Compound & Space group & System & Method & Remark & Result & measured \\
\hline
triclinic FeAl$_8$Si$_7$O$_{28}$(1-11) slab & P1, No. 1 & - & r²SCAN & - & γ$_{surf}$ 1.07 J/m2 & - \\
hexagonal Li$_2$BaPt$_3$ & P6/mmm, No. 191 & - & r²SCAN & - & shear elastic modulus 41 GPa; elastic modulus (E) 107 GPa & - \\
trigonal Ti$_5$TaC$_3$ & P-3m1, No. 164 & - & r²SCAN & - & volume per atom 13.4 Å^3/atom & - \\
monoclinic ordered In$_{0.5}$Ga$_{0.5}$AlO$_3$ & C2/m, No. 12 & - & HSE & - & calculated E$_g$ (direct) 4.39 eV & - \\
monoclinic Sr$_3$WN$_4$ & C2/c, No. 15 & - & r²SCAN+rVV10 & - & crystal density 5.57 g/cm^3; decomposition energy (negative if stable) -78 meV atom⁻¹; cohesive energy of the solid 5.39 eV atom⁻¹ & - \\
orthorhombic Mg$_3$NiRh$_2$(131) slab & Cmmm, No. 65 & non-spin-polarized & r²SCAN & - & γ$_{surf}$ 1.65 J/m2 & - \\
monoclinic In$_5$P$_3$Te$_3$(010) slab & Pc, No. 7 & - & r²SCAN+rVV10 & - & ionization potential 5.12 eV & - \\
orthorhombic Sr$_{23}$Ca$_8$CuO$_{32}$ & Pmmm, No. 47 & - & r²SCAN0 & the magnetic order is undecided & largest local moment 0.78 μ_B; saturation magnetization 0.01 T & - \\
hexagonal Ti$_3$C$_2$As(10-10) slab & P6$_3$/mmc, No. 194 & - & r²SCAN & - & work function Φ 4.44 eV & - \\
zircon-type LuVO4 & I41/amd & - & HSE06 with spin-orbit coupling & - & E$_g$,dir − E$_g$ (HSE06+SOC) 0.00 eV; SOC-induced band gap narrowing (HSE06) 0.00 eV & - \\
orthorhombic Rb$_2$SiAs$_2$ & Ibam, No. 72 & - & r²SCAN+rVV10 & - & volume per atom 31.7 Å^3/atom & - \\
zinc-blende MgSe & F-43m & - & TDDFT on the F centre (PBE0, in an embedded cluster) & - & average TD-DFT excitation energy of the F-center absorption band 2.61 eV; lowest F-center absorption energy (TDDFT) 2.61 eV; splitting of the F-center band components at the TD-DFT level 0.00 eV & - \\
6H-Ba$_3$SmIr$_2$O$_9$ & - & - & r²SCAN & - & heat of formation -2.34 eV atom⁻¹ & - \\
MgCuGa & Amm2 & (001) surface & the study of adsorption in HSE06 (starting from r²SCAN's structures) & on one of two sides that nearly tie & HSE06 adsorption energy of S -1.664 eV & - \\
orthorhombic LuGaN$_2$(210) slab & Pna2$_1$, No. 33 & - & r²SCAN & - & γ$_{surf}$ 1.58 J/m2 & - \\
Sr3Fe2O5 & Immm & - & r²SCAN & - & shear elastic modulus 61 GPa; elastic modulus (E) 154 GPa & - \\
LiNbO3-type MgTiO$_3$ & R3c, No. 161 & - & HSE & - & calculated E$_g$ (direct) 5.39 eV; crystal density 3.94 g/cm^3; decomposition energy (negative if stable) 24 meV atom⁻¹ & MgTiO3 (geikielite, R-3): band gap 3.7 eV; MgTiO3 (hexagonal, R-3): density 4 g/cm³ (approximate) \\
monoclinic MgSb$_4$Se$_7$ & C2/m, No. 12 & - & r²SCAN+rVV10 & - & bulk modulus 32 GPa & - \\
AgZn18W17N36 & P-6m2 & - & r²SCAN & the magnetic order is undecided & magnetic moment per atom 0.01 μ_B/atom & - \\
triclinic Tl$_2$SiSe$_3$ & P-1, No. 2 & - & r²SCAN+rVV10 & - & volume per atom 28.6 Å^3/atom & - \\
monoclinic ordered Pb$_2$Hf$_{0.125}$Ti$_{0.875}$O$_4$ & Cm, No. 8 & - & r²SCANh & with spin-orbit coupling & decomposition energy (negative if stable) 136 meV atom⁻¹ & - \\
orthorhombic CSe$_2$ & Cmce, No. 64 & non-spin-polarized & r²SCAN+rVV10 & - & calculated band gap 2.02 eV & - \\
monoclinic ordered Sr$_{0.5}$Ca$_{0.5}$O$_2$ & C2/m, No. 12 & - & r²SCAN+rVV10 & - & shear elastic modulus 40 GPa; elastic modulus (E) 103 GPa & - \\
Bi2TeSe6 & C2/m & - & r²SCAN+D4 & - & monolayer ionization potential 5.94 eV; vacuum-level shift from one side of a freestanding layer to the other 0.00 eV; calculated bulk-to-monolayer band-gap widening 0.00 eV; net sheet magnetisation of a free-standing layer 0 μB per nm²; energy cost of exfoliation per unit area (ΔE$_{exf}$) 21.1 meV/Å^2 & - \\
triclinic ordered Zr$_{0.875}$Ti$_{0.125}$TaC$_2$ & P-1, No. 2 & - & r²SCAN & - & calculated band gap 0.00 eV & - \\
monoclinic SnIr$_2$O$_6$ & C2/m, No. 12 & - & r²SCAN+rVV10 & - & shear elastic modulus 111 GPa; elastic modulus (E) 289 GPa & - \\
PdGe64 & R-3m & - & r²SCAN & - & volume per atom 22.8 Å^3/atom & - \\
tetragonal Ba$_3$Lu$_2$O$_6$ & I4/mmm, No. 139 & - & r²SCAN & - & magnetic moment per atom 0.00 μ_B/atom & - \\
orthorhombic Pd$_{13}$Hg$_3$ & Amm2, No. 38 & - & r²SCAN & - & crystal density 13.01 g/cm^3; decomposition energy (negative if stable) 26 meV atom⁻¹; cohesive energy of the solid 3.52 eV atom⁻¹; DOS(E$_F$) 1.07 per eV per atom & - \\
monoclinic La$_2$C$_2$F & C2/m, No. 12 & - & r²SCAN & - & shear elastic modulus 31 GPa; elastic modulus (E) 81 GPa & - \\
Sm2FeIr3 & R-3m & (10-11) surface & r²SCAN & - & work function Φ 3.08 eV & - \\
monoclinic Zn$_3$O(SO$_4$)$_2$ & P2$_1$/m, No. 11 & - & r²SCAN & - & elongation of the equilibrium crystal habit 1; degree of flatness of the equilibrium particle shape 1.23; Wulff area fraction of the main facet family 24 %; weighted surface energy of the Wulff shape 0.59 J/m2; formation energy E$_f$ of 5 nm NPs -1.510 eV atom⁻¹ & - \\